The point defect Zn_{Hg}[0] (next to 2 S and 2 Te) in Hg2Zn2STe3 (#8) (32-atom cell, from the pure elements) was studied in HSE06 hybrid DFT (remark: doubtful: it includes the strain energy of another functional's geometry), where its defect formation energy equals -0.83 eV.
The point defect Al_{As}[0] in Nb4AlC2As (#187) (32-atom cell, from the pure elements) was studied in HSE06 hybrid DFT (remark: doubtful: it includes the strain energy of another functional's geometry), where its defect formation energy equals 1.11 eV.